DFT results

compound	space group	system	theory	energy relative to the Pmm2 ordering with 44% unlike pairs [meV atom⁻¹]
W2MoCrC4	Pmm2, no. 25	Pmm2 order with 22% unlike pairs	PET-OMat-S (machine-learned potential)	0.099